Relaxed structures from a DFT study of TiBr4 adsorbed on Si-terminated C54-TiSi2(111) precovered with 8.8 CH3 per nm²

They can include metastable forms and reference structures, such as a clean host or a free molecule. Learned potentials proposed many of the starting structures, and made any amorphous part.

A slab (Br4C12H36Si48Ti25, net moment 0.3 μB), relaxed in rev-vdW-DF2 with the first 30 atoms held:
125
Lattice="11.8869 0 0 -3.2621 11.4608 0 0 0 27.5" pbc="T T F"
Si 0.07 2.651 6
Si 6.014 2.651 6
Si 2.945 6.471 6
Si 8.889 6.471 6
Si -0.123 10.292 6
Si 5.82 10.292 6
Si 3.042 1.896 6.934
Si 8.986 1.896 6.934
Si -0.026 5.716 6.934
Si 5.917 5.716 6.934
Si 2.849 9.536 6.934
Si 8.792 9.536 6.934
Ti 5.072 0.384 7.256
Ti 11.016 0.384 7.256
Ti 2.004 4.204 7.256
Ti 7.947 4.204 7.256
Ti -1.065 8.024 7.256
Ti 4.879 8.024 7.256
Ti -0.968 3.448 8.19
Ti 4.975 3.448 8.19
Ti 1.907 7.269 8.19
Ti 7.85 7.269 8.19
Ti -1.162 11.089 8.19
Ti 4.782 11.089 8.19
Si 1.062 1.936 8.512
Si 7.005 1.936 8.512
Si 3.937 5.757 8.512
Si 9.88 5.757 8.512
Si 0.868 9.577 8.512
Si 6.812 9.577 8.512
Si 0.893 5.023 9.445
Si 6.838 5.027 9.447
Si 3.984 1.22 9.453
Si 9.932 1.218 9.458
Si -2.119 8.827 9.486
Si 3.819 8.825 9.482
Si 2.915 3.456 9.71
Si 8.858 3.454 9.71
Si 2.701 11.087 9.688
Si 8.653 11.081 9.69
Si -0.135 7.274 9.775
Si 5.81 7.279 9.777
Si 2.772 6.407 10.431
Si 8.717 6.418 10.431
Si -0.053 2.728 10.536
Si 5.894 2.73 10.53
Si -0.179 10.373 10.698
Si 5.765 10.377 10.695
Ti 1.947 1.222 11.067
Ti 7.89 1.224 11.077
Ti -1.034 5.025 11.129
Ti 4.918 5.027 11.137
Ti 1.788 8.701 11.179
Ti 7.732 8.716 11.189
Ti 4.93 0.409 11.92
Ti 10.881 0.406 11.905
Ti 1.861 4.208 11.878
Ti 7.813 4.218 11.874
Si 3.656 10.377 11.94
Ti -1.033 8.132 11.982
Ti 4.9 8.125 11.981
Si -2.285 10.387 11.97
Si 3.875 2.739 12.341
Si 9.82 2.733 12.348
Si 2.98 6.53 12.675
Si 8.934 6.54 12.676
Si 6.518 6.278 12.949
Si 0.334 2.443 13.031
Si 6.264 2.476 13.022
Si 0.557 6.257 12.95
H 3.433 0.46 13.639
Si 0.886 9.403 13.681
Si 6.777 9.506 13.654
H -1.671 8.356 13.934
H 8.933 0.382 13.965
H 10.724 0.599 14.002
C 3.275 3.477 14.046
H 2.34 4.092 14.04
H 8.292 4.09 14.039
H 4.288 8.298 13.951
H 5.182 0.239 14.141
C 9.229 3.479 14.056
C 0.897 11.263 14.165
C 6.622 11.354 14.209
C -0.929 9.11 14.308
C 4.991 9.091 14.318
H 4.406 10.014 14.424
H -1.452 10.072 14.396
H 4.048 4.124 14.479
H 9.999 4.136 14.48
H 3.059 2.646 14.735
H 9.014 2.653 14.751
C 6.327 2.309 14.949
C 0.35 6.003 14.858
C 6.328 6.041 14.859
C 0.407 2.256 14.958
H -0.281 5.112 14.989
H 5.554 5.274 15.016
H 2.415 7.821 15.045
H 8.334 7.95 15.014
C 7.868 8.937 15.119
H 1.008 1.366 15.212
H 6.969 1.456 15.223
C 1.922 8.793 15.17
H 0.607 11.324 15.226
H 7.259 5.68 15.323
H -0.764 8.75 15.337
H 5.199 8.728 15.338
H 8.658 9.681 15.284
H 6.687 11.272 15.308
H -0.593 2.117 15.394
H 5.329 2.124 15.369
H 0.869 3.126 15.443
H 6.734 3.21 15.428
H 1.308 5.806 15.363
H -0.143 6.831 15.38
H 6.012 6.936 15.407
H 2.686 9.543 15.409
H 1.26 8.732 16.049
H 7.245 8.928 16.028
Br -1.338 11.004 17.567
Br 3.397 3.085 17.792
Br 5.705 0.021 18.013
Ti 3.587 0.878 18.607
Br 3.31 0.839 20.93

A slab (Br4C12H36Si48Ti25), relaxed in rev-vdW-DF2 with the first 30 atoms held:
125
Lattice="11.8869 0 0 -3.2621 11.4608 0 0 0 27.5" pbc="T T F"
Si 0.07 2.651 6
Si 6.014 2.651 6
Si 2.945 6.471 6
Si 8.889 6.471 6
Si -0.123 10.292 6
Si 5.82 10.292 6
Si 3.042 1.896 6.934
Si 8.986 1.896 6.934
Si -0.026 5.716 6.934
Si 5.917 5.716 6.934
Si 2.849 9.536 6.934
Si 8.792 9.536 6.934
Ti 5.072 0.384 7.256
Ti 11.016 0.384 7.256
Ti 2.004 4.204 7.256
Ti 7.947 4.204 7.256
Ti -1.065 8.024 7.256
Ti 4.879 8.024 7.256
Ti -0.968 3.448 8.19
Ti 4.975 3.448 8.19
Ti 1.907 7.269 8.19
Ti 7.85 7.269 8.19
Ti -1.162 11.089 8.19
Ti 4.782 11.089 8.19
Si 1.062 1.936 8.512
Si 7.005 1.936 8.512
Si 3.937 5.757 8.512
Si 9.88 5.757 8.512
Si 0.868 9.577 8.512
Si 6.812 9.577 8.512
Si 9.953 1.171 9.449
Si 6.875 5.015 9.415
Si 3.827 8.842 9.416
Si 3.993 1.234 9.458
Si 0.891 5.032 9.459
Si -2.118 8.796 9.463
Si 8.84 3.419 9.72
Si 2.89 3.471 9.669
Si 5.804 7.275 9.692
Si 2.712 11.104 9.72
Si 8.672 11.056 9.711
Si -0.103 7.263 9.781
Si 8.739 6.486 10.544
Si -0.033 2.703 10.62
Si 2.854 6.489 10.6
Si 5.96 2.642 10.68
Si -0.151 10.412 10.718
Si 5.78 10.279 10.783
Ti 7.974 1.115 10.998
Ti 1.946 1.176 11.013
Ti 4.902 4.983 10.983
Ti 1.814 8.858 10.974
Ti -1.184 4.976 11.125
Ti 7.8 8.758 11.235
Ti 1.805 4.347 11.816
Ti 10.873 0.336 11.913
Ti 7.809 4.225 11.918
Ti 4.724 7.959 11.864
Si -2.192 10.281 11.934
Ti 4.93 0.468 11.992
Si 3.712 2.767 12.025
Ti -0.979 8.003 12.008
Si 3.681 10.293 11.957
Si 6.756 6.492 12.146
Si 9.79 2.727 12.341
Si 1.9 6.948 12.694
Si 9.037 6.398 13.039
H 7.811 0.978 13.123
H 1.855 1.083 13.059
Si 5.65 3.345 13.128
C 1.087 0.266 13.192
Si 0.122 3.246 13.245
C 7.014 0.21 13.297
Si -0.022 5.769 13.347
Si 1.201 9.332 13.391
H 0.157 0.816 13.481
H 6.143 0.822 13.635
H 9.672 0.759 13.601
H 4.312 6.56 13.616
H 4.901 8.873 13.788
H -1.499 8.748 13.852
Si 7.303 9.68 13.901
C 8.863 3.2 14.002
H 7.956 3.865 13.983
C 3.257 6.446 13.959
H 3.188 5.353 14.119
H 4.047 11.173 14.231
H -1.865 11.303 14.155
C -0.508 9.06 14.273
C 9.983 -0.001 14.357
H 8.505 2.308 14.534
C 5.775 8.692 14.468
H 9.569 3.733 14.647
H 5.971 7.619 14.581
Br 3.889 0.881 14.685
H -0.723 10.044 14.71
H 3.164 6.93 14.939
H 3.258 9.258 14.916
H 10.711 0.487 15.014
C 8.938 6.399 14.961
C 2.173 9.291 15.045
H 5.804 11.335 14.951
C 0.173 2.751 15.108
H -0.318 8.395 15.122
H 0.509 1.711 15.213
H 8.002 6.896 15.238
C 0.137 5.775 15.271
H 8.893 5.383 15.37
H 9.769 6.924 15.441
H 5.407 9.069 15.441
H 1.137 5.404 15.539
C 8.414 9.564 15.468
H 0.941 3.356 15.604
H 1.872 8.416 15.641
H 9.074 8.707 15.577
H 1.915 10.188 15.627
H -2.877 10.475 15.619
H -0.776 2.861 15.652
H 0.05 6.79 15.677
Ti 5.121 2.861 15.757
H -0.606 5.154 15.782
Br 5.892 5.125 15.924
H 7.691 9.528 16.302
Br 6.888 1.597 16.745
Br 3.232 3.138 17.215

A slab (Br4C12H36Si48Ti25, net moment 0.3 μB), relaxed in rev-vdW-DF2 with the first 30 atoms held:
125
Lattice="11.8869 0 0 -3.2621 11.4608 0 0 0 27.5" pbc="T T F"
Si 0.07 2.651 6
Si 6.014 2.651 6
Si 2.945 6.471 6
Si 8.889 6.471 6
Si -0.123 10.292 6
Si 5.82 10.292 6
Si 3.042 1.896 6.934
Si 8.986 1.896 6.934
Si -0.026 5.716 6.934
Si 5.917 5.716 6.934
Si 2.849 9.536 6.934
Si 8.792 9.536 6.934
Ti 5.072 0.384 7.256
Ti 11.016 0.384 7.256
Ti 2.004 4.204 7.256
Ti 7.947 4.204 7.256
Ti -1.065 8.024 7.256
Ti 4.879 8.024 7.256
Ti -0.968 3.448 8.19
Ti 4.975 3.448 8.19
Ti 1.907 7.269 8.19
Ti 7.85 7.269 8.19
Ti -1.162 11.089 8.19
Ti 4.782 11.089 8.19
Si 1.062 1.936 8.512
Si 7.005 1.936 8.512
Si 3.937 5.757 8.512
Si 9.88 5.757 8.512
Si 0.868 9.577 8.512
Si 6.812 9.577 8.512
Si 0.895 5.021 9.444
Si 6.838 5.024 9.447
Si 3.986 1.222 9.452
Si 9.933 1.215 9.458
Si -2.118 8.829 9.488
Si 3.815 8.825 9.483
Si 2.917 3.457 9.712
Si 8.856 3.451 9.707
Si 2.703 11.09 9.686
Si 8.655 11.079 9.69
Si -0.136 7.274 9.774
Si 5.809 7.279 9.775
Si 2.774 6.407 10.433
Si 8.711 6.418 10.425
Si -0.053 2.728 10.538
Si 5.891 2.726 10.535
Si -0.175 10.375 10.701
Si 5.763 10.372 10.695
Ti 1.95 1.221 11.062
Ti 7.891 1.221 11.077
Ti -1.038 5.025 11.117
Ti 4.919 5.029 11.14
Ti 1.783 8.697 11.189
Ti 7.733 8.715 11.195
Ti 4.94 0.421 11.909
Ti 10.877 0.398 11.902
Ti 1.858 4.201 11.883
Ti 7.819 4.212 11.877
Si 3.652 10.371 11.939
Ti -1.027 8.141 11.984
Ti 4.892 8.118 11.98
Si -2.283 10.389 11.976
Si 9.836 2.734 12.347
Si 3.877 2.738 12.351
Si 2.975 6.523 12.68
Si 8.95 6.535 12.667
Si 0.548 6.251 12.941
Si 6.535 6.288 12.933
Si 0.352 2.409 13.027
Si 6.271 2.475 13.035
H 3.44 0.44 13.637
Si 6.761 9.51 13.649
Si 0.886 9.391 13.705
H 4.286 8.272 13.949
H -1.678 8.366 13.944
H 8.882 0.366 13.957
H 10.665 0.623 13.988
H 8.316 4.088 14.046
H 5.187 0.224 14.14
C 3.284 3.489 14.054
C 9.256 3.481 14.059
H 2.345 4.098 14.053
C 0.901 11.25 14.178
C 6.581 11.357 14.2
C -0.926 9.097 14.34
C 4.981 9.072 14.318
H 4.385 9.986 14.432
H -1.439 10.062 14.443
H 4.055 4.148 14.473
H 10.026 4.141 14.479
H 3.083 2.663 14.754
H 9.046 2.655 14.755
C 0.316 5.984 14.841
C 6.372 6.041 14.843
C 0.436 2.181 14.947
C 6.338 2.298 14.964
H -0.1 4.973 14.966
H 5.667 5.211 14.998
H 2.469 7.834 15.043
H 8.337 7.974 15.008
C 7.856 8.954 15.117
H 1.016 1.271 15.178
H 6.97 1.433 15.23
C 1.924 8.774 15.193
H 0.613 11.344 15.238
H 7.331 5.758 15.307
H -0.388 6.684 15.311
H 5.198 8.701 15.333
H 8.634 9.709 15.285
H 6.654 11.279 15.298
H -0.562 2.069 15.394
H 5.339 2.129 15.389
H 0.927 3.028 15.441
H 6.765 3.19 15.444
H 1.261 6.015 15.402
H 5.978 6.903 15.393
H -0.763 8.705 15.359
H 2.649 9.55 15.473
H 7.231 8.928 16.024
H 1.253 8.637 16.055
Br 3.569 5.617 17.308
Br 3.248 1.795 17.721
Br 0.215 4.099 18.341
Ti 2.548 3.896 18.565
Br 3.165 4.087 20.814

A slab (Br4C12H36Si48Ti25), relaxed in rev-vdW-DF2 with the first 30 atoms held:
125
Lattice="11.8869 0 0 -3.2621 11.4608 0 0 0 27.5" pbc="T T F"
Si 0.07 2.651 6
Si 6.014 2.651 6
Si 2.945 6.471 6
Si 8.889 6.471 6
Si -0.123 10.292 6
Si 5.82 10.292 6
Si 3.042 1.896 6.934
Si 8.986 1.896 6.934
Si -0.026 5.716 6.934
Si 5.917 5.716 6.934
Si 2.849 9.536 6.934
Si 8.792 9.536 6.934
Ti 5.072 0.384 7.256
Ti 11.016 0.384 7.256
Ti 2.004 4.204 7.256
Ti 7.947 4.204 7.256
Ti -1.065 8.024 7.256
Ti 4.879 8.024 7.256
Ti -0.968 3.448 8.19
Ti 4.975 3.448 8.19
Ti 1.907 7.269 8.19
Ti 7.85 7.269 8.19
Ti -1.162 11.089 8.19
Ti 4.782 11.089 8.19
Si 1.062 1.936 8.512
Si 7.005 1.936 8.512
Si 3.937 5.757 8.512
Si 9.88 5.757 8.512
Si 0.868 9.577 8.512
Si 6.812 9.577 8.512
Si 3.997 1.226 9.426
Si 9.973 1.158 9.442
Si 6.883 5.009 9.419
Si 3.823 8.83 9.411
Si 0.902 5.03 9.492
Si -2.115 8.801 9.469
Si 8.843 3.399 9.691
Si 2.898 3.47 9.71
Si 5.791 7.28 9.689
Si 2.723 11.098 9.667
Si 8.691 11.059 9.729
Si -0.115 7.262 9.783
Si 8.742 6.481 10.54
Si 0.014 2.693 10.653
Si 2.797 6.488 10.683
Si -0.177 10.398 10.688
Si 5.989 2.659 10.75
Si 5.791 10.262 10.787
Ti 7.961 1.088 10.939
Ti 1.793 8.875 10.931
Ti 1.998 1.184 11.021
Ti 4.864 4.987 10.952
Ti -1.197 4.953 11.112
Ti 7.831 8.763 11.277
Ti 4.942 0.382 11.837
Ti 10.88 0.309 11.932
Ti 7.859 4.243 11.874
Ti 1.86 4.271 11.942
Ti 4.687 7.953 11.892
Si 3.686 10.3 11.943
Ti -0.964 8.045 12.025
Si -2.16 10.331 11.993
Si 3.917 2.691 12.113
Si 6.694 6.457 12.118
Si 9.767 2.68 12.219
Si 1.704 7.107 12.724
H 7.655 1.185 12.974
H 1.919 1.15 13.085
Si 8.969 6.477 13.058
C 1.141 0.341 13.239
C 6.94 0.341 13.183
Si -0.058 3.337 13.235
Si 5.602 4.053 13.206
Si -0.194 5.87 13.376
Si 1.085 9.749 13.387
H 9.607 0.696 13.539
H 0.208 0.912 13.473
H 6.004 0.873 13.526
H 3.919 6.475 13.712
H 4.988 9.061 13.703
C 8.816 3.178 13.839
H 7.763 3.618 13.793
H -1.489 8.737 13.908
Si 7.353 9.668 13.92
C 3.064 7.098 14.057
H 4.041 11.396 14.135
H -1.825 11.425 14.225
H 3.384 8.11 14.294
C -0.539 9.193 14.295
C 6.704 11.436 14.316
H 8.602 2.263 14.406
Br 2.628 4.033 14.413
H 5.875 7.623 14.429
C 5.786 8.715 14.413
H 9.387 3.851 14.482
H -0.882 10.104 14.801
H 5.793 11.28 14.913
H 10.672 0.505 14.96
C 8.591 6.356 14.953
H 2.761 6.631 15.005
H 3.122 9.917 15.008
C -0.173 2.794 15.092
H 7.653 6.9 15.127
H -0.194 8.529 15.093
C 2.037 9.778 15.068
H 0.506 1.939 15.23
H 8.41 5.316 15.256
C -0.178 5.904 15.299
H 10.703 2.513 15.406
H 5.396 9.035 15.399
Ti 4.832 3.105 15.482
C 8.422 9.567 15.509
H 9.355 6.78 15.613
H 9.093 8.715 15.617
H 1.627 10.654 15.6
H -0.936 5.249 15.741
H 0.81 5.59 15.664
H -0.368 6.917 15.671
H 1.844 8.893 15.692
H -2.886 10.485 15.682
H 0.202 3.567 15.766
Br 3.315 1.315 16.257
Br 6.816 1.987 16.271
H 7.68 9.506 16.324
Br 4.99 5.097 16.798

A slab (Br4C12H36Si48Ti25, net moment 0.3 μB), relaxed in rev-vdW-DF2 with the first 30 atoms held:
125
Lattice="11.8869 0 0 -3.2621 11.4608 0 0 0 27.5" pbc="T T F"
Si 0.07 2.651 6
Si 6.014 2.651 6
Si 2.945 6.471 6
Si 8.889 6.471 6
Si -0.123 10.292 6
Si 5.82 10.292 6
Si 3.042 1.896 6.934
Si 8.986 1.896 6.934
Si -0.026 5.716 6.934
Si 5.917 5.716 6.934
Si 2.849 9.536 6.934
Si 8.792 9.536 6.934
Ti 5.072 0.384 7.256
Ti 11.016 0.384 7.256
Ti 2.004 4.204 7.256
Ti 7.947 4.204 7.256
Ti -1.065 8.024 7.256
Ti 4.879 8.024 7.256
Ti -0.968 3.448 8.19
Ti 4.975 3.448 8.19
Ti 1.907 7.269 8.19
Ti 7.85 7.269 8.19
Ti -1.162 11.089 8.19
Ti 4.782 11.089 8.19
Si 1.062 1.936 8.512
Si 7.005 1.936 8.512
Si 3.937 5.757 8.512
Si 9.88 5.757 8.512
Si 0.868 9.577 8.512
Si 6.812 9.577 8.512
Si 0.897 5.023 9.447
Si 6.838 5.021 9.447
Si 3.995 1.213 9.458
Si 9.94 1.211 9.456
Si -2.12 8.829 9.487
Si 3.822 8.827 9.486
Si 2.913 3.452 9.709
Si 8.858 3.45 9.706
Si 2.715 11.073 9.697
Si 8.661 11.074 9.699
Si -0.136 7.278 9.775
Si 5.809 7.277 9.774
Si 2.773 6.42 10.43
Si 8.71 6.418 10.428
Si -0.049 2.733 10.546
Si 5.892 2.73 10.541
Si -0.197 10.372 10.691
Si 5.745 10.37 10.689
Ti 1.954 1.219 11.065
Ti 7.896 1.217 11.061
Ti -1.039 5.03 11.116
Ti 4.907 5.028 11.126
Ti 1.785 8.72 11.179
Ti 7.731 8.722 11.178
Ti 4.931 0.393 11.905
Ti 10.871 0.389 11.908
Ti 1.863 4.193 11.887
Ti 7.816 4.199 11.882
Ti -1.038 8.139 11.986
Ti 4.901 8.133 11.982
Si -2.284 10.387 12.014
Si 3.655 10.382 12.007
Si 3.901 2.734 12.342
Si 9.856 2.738 12.319
Si 2.956 6.54 12.676
Si 8.904 6.549 12.673
Si 0.547 6.248 12.944
Si 6.499 6.255 12.946
Si 0.374 2.387 13.044
Si 6.313 2.404 13.024
Si 0.844 9.52 13.646
Si 6.781 9.54 13.631
H 8.763 0.32 13.925
H 10.513 0.718 13.938
H -1.659 8.279 13.917
H 4.297 8.256 13.908
H 2.86 0.318 13.961
H 4.619 0.681 13.962
C 9.296 3.49 14.033
H 8.362 4.105 14.041
C 3.36 3.485 14.067
H 2.428 4.1 14.075
C 0.588 11.363 14.189
C 6.497 11.384 14.158
C 5.068 8.947 14.344
H 10.081 4.141 14.442
C -0.87 8.938 14.367
H 4.151 4.135 14.464
H 9.094 2.662 14.729
H -1.403 9.837 14.694
H 4.516 9.84 14.653
H 3.166 2.656 14.766
C 0.327 5.986 14.848
C 6.39 2.148 14.938
C 6.29 6.013 14.853
C 0.44 2.109 14.963
H 2.505 8.088 15.025
H 8.442 8.134 15.038
H 0.636 4.965 15.114
H 6.637 5.01 15.139
H -0.735 6.093 15.123
H 5.224 6.088 15.125
C 1.971 9.042 15.115
C 7.907 9.089 15.109
H 0.879 1.12 15.174
H 6.865 1.178 15.159
H 8.642 9.893 15.243
H -0.59 8.368 15.264
H 5.354 8.402 15.256
H 2.707 9.841 15.27
H 0.688 11.293 15.286
H 6.584 11.317 15.256
H -0.565 2.134 15.41
H 5.388 2.139 15.388
H 6.973 2.93 15.444
H 1.05 2.867 15.474
H 0.915 6.678 15.466
H 6.85 6.737 15.46
H 1.348 9.007 16.023
H 7.283 9.075 16.018
Br 4.708 10.817 17.617
Br 9.175 3.014 17.771
Br 5.504 2.14 18.616
Ti 7.74 1.419 18.761
Br 8.336 1.124 21.003

A slab (Br4C12H36Si48Ti25, net moment 0.4 μB), relaxed in rev-vdW-DF2 with the first 30 atoms held:
125
Lattice="11.8869 0 0 -3.2621 11.4608 0 0 0 25" pbc="T T F"
Si 0.07 2.651 6
Si 6.014 2.651 6
Si 2.945 6.471 6
Si 8.889 6.471 6
Si -0.123 10.292 6
Si 5.82 10.292 6
Si 3.042 1.896 6.934
Si 8.986 1.896 6.934
Si -0.026 5.716 6.934
Si 5.917 5.716 6.934
Si 2.849 9.536 6.934
Si 8.792 9.536 6.934
Ti 5.072 0.384 7.256
Ti 11.016 0.384 7.256
Ti 2.004 4.204 7.256
Ti 7.947 4.204 7.256
Ti -1.065 8.024 7.256
Ti 4.879 8.024 7.256
Ti -0.968 3.448 8.19
Ti 4.975 3.448 8.19
Ti 1.907 7.269 8.19
Ti 7.85 7.269 8.19
Ti -1.162 11.089 8.19
Ti 4.782 11.089 8.19
Si 1.062 1.936 8.512
Si 7.005 1.936 8.512
Si 3.937 5.757 8.512
Si 9.88 5.757 8.512
Si 0.868 9.577 8.512
Si 6.812 9.577 8.512
Si 3.991 1.215 9.431
Si 9.95 1.228 9.449
Si 0.905 5.034 9.446
Si -2.122 8.836 9.443
Si 3.803 8.842 9.45
Si 6.891 5.008 9.488
Si 2.91 3.466 9.664
Si 5.784 7.23 9.704
Si -0.154 7.293 9.688
Si 2.731 11.112 9.713
Si 8.673 11.064 9.695
Si 8.894 3.44 9.781
Si -0.074 2.63 10.507
Si 5.749 10.402 10.521
Si 6.012 2.655 10.717
Si 2.855 6.47 10.676
Si 8.844 6.52 10.687
Si -0.19 10.354 10.698
Ti 1.954 1.182 11.006
Ti 7.728 8.829 11
Ti 8.053 1.187 11.161
Ti -1.092 4.865 11.211
Ti 4.899 4.975 11.153
Ti 1.834 8.83 11.159
Ti 1.862 4.215 11.832
Ti 4.947 0.342 11.925
Ti 10.942 0.346 11.892
Ti -1.205 8.022 11.934
Ti 4.721 7.985 11.905
Si 3.883 2.652 11.982
Ti 7.925 4.255 12.017
Si 0.737 6.496 11.967
Si 6.818 6.601 12.01
Si 3.805 10.37 12.045
Si -2.21 10.336 12.247
Si 9.729 2.475 12.88
Si 0.331 2.495 12.965
Si 6.15 9.895 12.965
Si 0.339 9.655 13.246
Si 5.711 3.491 13.262
H 7.724 1.005 13.404
C 6.896 0.255 13.45
H 3.929 0.886 13.628
H 5.997 0.893 13.61
Si 4.463 5.673 13.649
Si 9.825 5.757 13.619
H 1.912 5.172 13.7
H 8.354 7.849 13.856
Br 2.779 8.111 13.895
H -1.834 8.433 13.896
H 11.336 0.08 13.974
H 7.653 4.172 14.025
C -2.914 10.866 13.978
C 9.384 7.565 14.103
C 0.543 11.35 14.158
C 2.833 4.92 14.301
H 2.928 3.835 14.419
H 3.766 11.18 14.405
C 8.267 5.016 14.463
H 8.658 9.967 14.518
H -2.184 11.396 14.59
H 2.849 0.047 14.672
H 1.863 1.851 14.844
C 9.512 2.249 14.81
C 0.866 2.317 14.835
H 7.567 5.802 14.75
H 0.068 6.193 14.812
H -0.288 4.465 14.896
C -0.737 5.455 14.938
C 6.058 9.833 14.892
H 1.323 11.335 14.94
H 9.912 1.267 15.099
H 8.451 2.271 15.099
C 5.594 2.986 15.128
H 6.061 7.083 15.074
H 9.484 7.509 15.201
H 5.09 9.419 15.206
H 5.983 1.969 15.285
H 0.976 3.292 15.323
H 2.545 5.335 15.281
C 5.241 6.378 15.254
H 6.847 9.168 15.277
H 0.188 1.706 15.443
H 10.045 3 15.406
H 8.639 4.53 15.376
H 6.186 10.818 15.363
H 4.557 3.008 15.495
H 6.196 3.658 15.755
H 4.456 6.913 15.808
H -1.175 5.604 15.94
H 5.6 5.573 15.91
Ti 1.243 9.021 15.909
Br -0.91 9.594 16.78
Br 2.83 10.533 16.91
Br 1.656 7.027 17.171
